Computed values

stannite Cu2ZnGeS4 (I-42m, no. 121), point defect Pb_Ge, sublattice concentration 1/4 by DFT-HSE06 -> calculated widest gap near the Fermi level 0.759 eV, calculated gap between filled and empty levels 0.759 eV; vs measured: undoped Cu2ZnGeS4 (stannite, I-42m): band gap = 2.25 eV (300 K, direct)
LT-TiPtGe by PBEsol+SOC -> calculated widest gap near the Fermi level 0.746 eV, calculated gap between filled and empty levels 0.746 eV
Al2B4PAs5 (Cm, no. 8), point defect Sb_As (site 3 of 5), sublattice concentration 1/15 by MN12-SX -> calculated widest gap near the Fermi level 1.183 eV, calculated gap between filled and empty levels 1.183 eV
InGa2AlSb4 (Amm2, no. 38) by DFT-HSE06 -> calculated widest gap near the Fermi level 0.729 eV, calculated gap between filled and empty levels 0.729 eV
Ge2As2Te5 (P-3m1, no. 164) by r2SCAN+rVV10 -> calculated widest gap near the Fermi level 0.297 eV, calculated gap between filled and empty levels 0.297 eV
post-perovskite NaZnF3 by AM05 -> calculated widest gap near the Fermi level 4.486 eV, calculated gap between filled and empty levels 4.486 eV
Mg3In2O6 (R3m, no. 160) by B3LYP -> calculated widest gap near the Fermi level 3.227 eV, calculated gap between filled and empty levels 3.227 eV
Cd3Zn3S4Te2 (P3m1), Cl substituting for Te (site 2 of 2), 1 in 8 by rMS-RPBEl -> calculated widest gap near the Fermi level 0.544 eV, calculated gap between filled and empty levels 0.000 eV
InPS3Se (P1, no. 1), point defect O_S (site 2 of 3), sublattice concentration 1/18 by DFT-HSE06 -> calculated widest gap near the Fermi level 3.188 eV, calculated gap between filled and empty levels 3.188 eV
Cd2SeTe (Pmc21, no. 26), point defect S_Se, sublattice concentration 1/8 by DFT-HSE06 -> calculated widest gap near the Fermi level 1.406 eV, calculated gap between filled and empty levels 1.406 eV
HgCoC4N4Se4 (P1, no. 1), point defect O_N, sublattice concentration 1/8 by r2SCAN+rVV10 -> calculated widest gap near the Fermi level 0.457 eV, calculated gap between filled and empty levels 0.312 eV
CdHg7Te8 (Cm, no. 8), point defect Se_Te (site 3 of 8), sublattice concentration 1/24 by CAM-B3LYP -> calculated widest gap near the Fermi level 2.045 eV, calculated gap between filled and empty levels 2.045 eV
monoclinic LaTaO4 by PBE0-1/3 -> calculated widest gap near the Fermi level 6.589 eV, calculated gap between filled and empty levels 6.589 eV
γ-CsPbCl3, point defect V_Cl^0 (site 1 of 2), cell size N_atoms = 40 by DFT-HSE06 -> calculated widest gap near the Fermi level 2.329 eV, calculated gap between filled and empty levels 0.000 eV
Ge2SiN4 (R3m, no. 160) by mBJ -> calculated widest gap near the Fermi level 3.382 eV, calculated gap between filled and empty levels 3.382 eV
Ca5Ge3O11 (P-1, no. 2), point defect S_O (site 4 of 11), sublattice concentration 1/22 by DFT-PBEsol -> calculated widest gap near the Fermi level 3.450 eV, calculated gap between filled and empty levels 3.450 eV
MoSeTe (P-3m1, no. 164), point defect Te_Se^0 (site 1 of 2), cell size N_atoms = 36 by DFT-HSE06 -> calculated widest gap near the Fermi level 0.916 eV, calculated gap between filled and empty levels 0.916 eV
MgCd3S4 (P-4m2, no. 115) by mBEEF -> calculated widest gap near the Fermi level 2.299 eV, calculated gap between filled and empty levels 2.299 eV
InGa3Sb4 (Pmm2, no. 25), point defect In_Ga^0 (site 1 of 2), cell size N_atoms = 32 by DFT-r2SCAN -> calculated widest gap near the Fermi level 0.219 eV, calculated gap between filled and empty levels 0.219 eV; vs measured: undoped Ga0.75In0.25Sb (alloy, F-43m): band gap = 0.5 eV (polycrystal, 300 K, electrical and optical)
In4GaAl2P7 (Imm2, no. 44), point defect Ga_Al^0 (site 1 of 2), cell size N_atoms = 28 by DD-r2SCANH -> calculated widest gap near the Fermi level 2.094 eV, calculated gap between filled and empty levels 2.094 eV
Cd3Zn5Se4Te4 (R3m, no. 160), point defect S_Se (site 4 of 4), sublattice concentration 1/12 by r2SCAN+D3(BJ) -> calculated widest gap near the Fermi level 0.491 eV, calculated gap between filled and empty levels 0.491 eV
K2H2AlOF5 (Cmcm, no. 63), point defect Co_Al, sublattice concentration 1/4 by SCAN+rVV10 (remark: doubtful) -> calculated widest gap near the Fermi level 2.270 eV
Mg2PbMnO6 (R3, no. 146), point defect Bi_Pb, sublattice concentration 1/4 by HISS -> calculated widest gap near the Fermi level 1.119 eV, calculated gap between filled and empty levels 0.878 eV, net spin moment of the cell 11 μB, largest spin moment on one atom 2.838 μB
KAuH3 (I4/mmm, no. 139) by DFT-PBEsol -> calculated widest gap near the Fermi level 0.983 eV, calculated gap between filled and empty levels 0.983 eV